RPBE gives iron volume diffusion in crystalline fcc aluminum (remark: the same calculation in r2SCAN missed its lab check) a vacancy-mediated migration barrier of substitutional Fe on Al sites, as an Fe–vacancy pair of 1.27 eV and a migration barrier of the Fe interstitial or interstitialcy of 1.13 eV.